DFT results

Task: estimate the r²SCAN shifted to the HSE06 gap result for Ba₂Ti₆O₁₁N₂ (space group Cm).
Answer: direct absorption edge (α = 1 μm⁻¹) 3.55 eV, calculated E_onset − Eg 0.03 eV, direct absorption edge (α = 10 μm⁻¹) 3.72 eV, absorption coefficient at 589 nm from direct transitions 0.00 per μm and η_max of an ideal 0.5 μm thick solar cell (direct transitions only) 1.0 %

Q: What does r²SCAN+rVV10 shifted to the HSE06 gap give for magnesium gallium bromide (MgGaBr₃) (space group Pnma)?
A: The direct absorption edge (α = 1 μm⁻¹) is 3.91 eV, the calculated E_onset − Eg is 0.61 eV, the direct absorption edge (α = 10 μm⁻¹) is 4.22 eV, the absorption coefficient at 589 nm from direct transitions is 0.00 per μm and the η_max of an ideal 0.5 μm thick solar cell (direct transitions only) is 0.1 %.

Task: estimate the r²SCAN shifted to the HSE06 gap result for NaAlF₄ (sodium tetrafluoroaluminate) (space group Cmcm).
Answer: direct absorption edge (α = 1 μm⁻¹) 9.96 eV, calculated E_onset − Eg 0.77 eV, direct absorption edge (α = 10 μm⁻¹) 10.43 eV, absorption coefficient at 589 nm from direct transitions 0.00 per μm and η_max of an ideal 0.5 μm thick solar cell (direct transitions only) 0.0 %

Task: estimate the r²SCAN shifted to the HSE06 gap result for Cd₂P₆O₁₇ (space group P2₁/c).
Answer: direct absorption edge (α = 1 μm⁻¹) 7.12 eV, calculated E_onset − Eg 0.67 eV, direct absorption edge (α = 10 μm⁻¹) 8.09 eV, absorption coefficient at 589 nm from direct transitions 0.00 per μm and η_max of an ideal 0.5 μm thick solar cell (direct transitions only) 0.0 %

Q: What does r²SCAN+rVV10 shifted to the HSE06 gap give for ordered Cs₀.₂₅K₀.₂₅Na₀.₅I (space group P2/m)?
A: The direct absorption edge (α = 1 μm⁻¹) is 4.70 eV, the calculated E_onset − Eg is 0.05 eV, the direct absorption edge (α = 10 μm⁻¹) is 5.55 eV, the absorption coefficient at 589 nm from direct transitions is 0.00 per μm and the η_max of an ideal 0.5 μm thick solar cell (direct transitions only) is 0.0 %.

Task: estimate the r²SCAN+rVV10 shifted to the HSE06 gap result for C₂₀H₁₄N₄ (space group P1̄).
Answer: direct absorption edge (α = 1 μm⁻¹) 2.79 eV, calculated E_onset − Eg 0.12 eV, direct absorption edge (α = 10 μm⁻¹) 2.79 eV, absorption coefficient at 589 nm from direct transitions 0.00 per μm and η_max of an ideal 0.5 μm thick solar cell (direct transitions only) 6.0 %

Task: estimate the r²SCAN+rVV10 shifted to the HSE06 gap result for C₃H₁₆Cd₂N₂O₁₄S₃ (space group P1̄).
Answer: direct absorption edge (α = 1 μm⁻¹) 7.03 eV, calculated E_onset − Eg 0.80 eV, direct absorption edge (α = 10 μm⁻¹) 7.97 eV, absorption coefficient at 589 nm from direct transitions 0.00 per μm and η_max of an ideal 0.5 μm thick solar cell (direct transitions only) 0.0 %

Q: What does r²SCAN shifted to the HSE06 gap give for cesium tin tungsten oxide (Cs₂SnW₃O₁₂) (space group C2)?
A: The direct absorption edge (α = 1 μm⁻¹) is 4.60 eV, the calculated E_onset − Eg is 0.19 eV, the direct absorption edge (α = 10 μm⁻¹) is 5.10 eV, the absorption coefficient at 589 nm from direct transitions is 0.00 per μm and the η_max of an ideal 0.5 μm thick solar cell (direct transitions only) is 0.0 %.

Q: What does r²SCAN+rVV10 shifted to the HSE06 gap give for strontium aluminum selenide (SrAl₂Se₄) (space group Cccm)?
A: The direct absorption edge (α = 1 μm⁻¹) is 4.25 eV, the calculated E_onset − Eg is 0.15 eV, the direct absorption edge (α = 10 μm⁻¹) is 4.80 eV, the absorption coefficient at 589 nm from direct transitions is 0.00 per μm and the η_max of an ideal 0.5 μm thick solar cell (direct transitions only) is 0.0 %.

Q: What does r²SCAN shifted to the HSE06 gap give for ordered Ge₀.₁₂₅Si₀.₈₇₅O₂ (space group P3₁21)?
A: The direct absorption edge (α = 1 μm⁻¹) is 8.04 eV, the calculated E_onset − Eg is 0.75 eV, the direct absorption edge (α = 10 μm⁻¹) is 8.65 eV, the absorption coefficient at 589 nm from direct transitions is 0.00 per μm and the η_max of an ideal 0.5 μm thick solar cell (direct transitions only) is 0.0 %.

Task: estimate the r²SCAN shifted to the HSE06 gap result for Ba₇Sn(BO₃)₆ (space group R3̄).
Answer: direct absorption edge (α = 1 μm⁻¹) 5.89 eV, calculated E_onset − Eg 0.46 eV, direct absorption edge (α = 10 μm⁻¹) 6.89 eV, absorption coefficient at 589 nm from direct transitions 0.00 per μm and η_max of an ideal 0.5 μm thick solar cell (direct transitions only) 0.0 %

Q: What does r²SCAN shifted to the HSE06 gap give for Li₂ZnGeF₆ (space group R3)?
A: The direct absorption edge (α = 1 μm⁻¹) is 5.48 eV, the calculated E_onset − Eg is 0.21 eV, the direct absorption edge (α = 10 μm⁻¹) is 5.95 eV, the absorption coefficient at 589 nm from direct transitions is 0.00 per μm and the η_max of an ideal 0.5 μm thick solar cell (direct transitions only) is 0.0 %.

Q: What does r²SCAN shifted to the HSE06 gap give for sodium copper gold fluoride (Na₂CuAuF₈) (space group P1̄)?
A: The direct absorption edge (α = 1 μm⁻¹) is 3.58 eV, the calculated E_onset − Eg is 0.19 eV, the direct absorption edge (α = 10 μm⁻¹) is 4.97 eV, the absorption coefficient at 589 nm from direct transitions is 0.00 per μm and the η_max of an ideal 0.5 μm thick solar cell (direct transitions only) is 1.0 %.

Task: estimate the r²SCAN shifted to the HSE06 gap result for lithium gallium molybdenum oxide (LiGaMo₂O₈) (space group P1̄).
Answer: direct absorption edge (α = 1 μm⁻¹) 5.09 eV, calculated E_onset − Eg 0.06 eV, direct absorption edge (α = 10 μm⁻¹) 5.32 eV, absorption coefficient at 589 nm from direct transitions 0.00 per μm and η_max of an ideal 0.5 μm thick solar cell (direct transitions only) 0.0 %

Task: estimate the r²SCAN+rVV10 shifted to the HSE06 gap result for monoclinic sulfur hexafluoride.
Answer: direct absorption edge (α = 1 μm⁻¹) 9.71 eV, calculated E_onset − Eg 0.51 eV, direct absorption edge (α = 10 μm⁻¹) 10.31 eV, absorption coefficient at 589 nm from direct transitions 0.00 per μm and η_max of an ideal 0.5 μm thick solar cell (direct transitions only) 0.0 %

Task: estimate the r²SCAN+U+rVV10 shifted to the HSE06 gap result for TlNiAsBr6 (space group P312).
Answer: direct absorption edge (α = 1 μm⁻¹) 3.03 eV, calculated E_onset − Eg 0.19 eV, direct absorption edge (α = 10 μm⁻¹) 3.77 eV, absorption coefficient at 589 nm from direct transitions 0.00 per μm and η_max of an ideal 0.5 μm thick solar cell (direct transitions only) 3.8 %

Q: What does r²SCAN shifted to the HSE06 gap give for PbBiO(AsO₄) (space group C2/m)?
A: The direct absorption edge (α = 1 μm⁻¹) is 3.91 eV, the calculated E_onset − Eg is 0.15 eV, the direct absorption edge (α = 10 μm⁻¹) is 4.94 eV, the absorption coefficient at 589 nm from direct transitions is 0.00 per μm and the η_max of an ideal 0.5 μm thick solar cell (direct transitions only) is 0.1 %.

Q: What does r²SCAN+U shifted to the HSE06 gap give for sodium vanadium fluoride (Na₂V₃F₈) (space group C2/m)?
A: The direct absorption edge (α = 1 μm⁻¹) is 5.12 eV, the calculated E_onset − Eg is 1.63 eV, the direct absorption edge (α = 10 μm⁻¹) is 5.73 eV, the absorption coefficient at 589 nm from direct transitions is 0.00 per μm and the η_max of an ideal 0.5 μm thick solar cell (direct transitions only) is 0.0 %.

Task: estimate the r²SCAN shifted to the HSE06 gap result for barium manganese iron hydride (BaMn₂FeH₈) (space group P3̄).
Answer: direct absorption edge (α = 1 μm⁻¹) 3.19 eV, calculated E_onset − Eg 0.26 eV, direct absorption edge (α = 10 μm⁻¹) 3.46 eV, absorption coefficient at 589 nm from direct transitions 0.00 per μm and η_max of an ideal 0.5 μm thick solar cell (direct transitions only) 2.5 %

Q: What does r²SCAN+U+rVV10 shifted to the HSE06 gap give for (NH₄)₃Fe(PO₃F)₂F₂ (space group P2₁/m)?
A: The direct absorption edge (α = 1 μm⁻¹) is 4.24 eV, the calculated E_onset − Eg is 0.00 eV, the direct absorption edge (α = 10 μm⁻¹) is 4.39 eV, the absorption coefficient at 589 nm from direct transitions is 0.00 per μm and the η_max of an ideal 0.5 μm thick solar cell (direct transitions only) is 0.0 %.

Q: What does r²SCAN+rVV10 shifted to the HSE06 gap give for C15H12Cl2N2 (space group P-1)?
A: The direct absorption edge (α = 1 μm⁻¹) is 4.16 eV, the calculated E_onset − Eg is 0.15 eV, the direct absorption edge (α = 10 μm⁻¹) is 4.77 eV, the absorption coefficient at 589 nm from direct transitions is 0.00 per μm and the η_max of an ideal 0.5 μm thick solar cell (direct transitions only) is 0.0 %.

Task: estimate the r²SCAN shifted to the HSE06 gap result for zinc beryllium telluride (ZnBe₂Te₃) (space group Cc).
Answer: direct absorption edge (α = 1 μm⁻¹) 3.50 eV, calculated E_onset − Eg 0.73 eV, direct absorption edge (α = 10 μm⁻¹) 3.85 eV, absorption coefficient at 589 nm from direct transitions 0.00 per μm and η_max of an ideal 0.5 μm thick solar cell (direct transitions only) 1.1 %

Task: estimate the r²SCAN shifted to the HSE06 gap result for CsSi(P₂O₇)F (space group P2₁).
Answer: direct absorption edge (α = 1 μm⁻¹) 8.49 eV, calculated E_onset − Eg 1.21 eV, direct absorption edge (α = 10 μm⁻¹) 9.36 eV, absorption coefficient at 589 nm from direct transitions 0.00 per μm and η_max of an ideal 0.5 μm thick solar cell (direct transitions only) 0.0 %

Task: estimate the r²SCAN+rVV10 shifted to the HSE06 gap result for rubidium lanthanum neptunium sulfide (Rb₃La₃NpS₈) (space group R3̄m).
Answer: direct absorption edge (α = 1 μm⁻¹) 3.40 eV, calculated E_onset − Eg 0.47 eV, direct absorption edge (α = 10 μm⁻¹) 4.20 eV, absorption coefficient at 589 nm from direct transitions 0.00 per μm and η_max of an ideal 0.5 μm thick solar cell (direct transitions only) 0.6 %